Calculated properties

| Compound | Space group | Theory | Electronic density of states near the Fermi level (within about 0.4 eV) [states/eV per atom] |
|---|---|---|---|
| PtNiSi2 | Pmn2_1, #31 | PBE | 0.299 |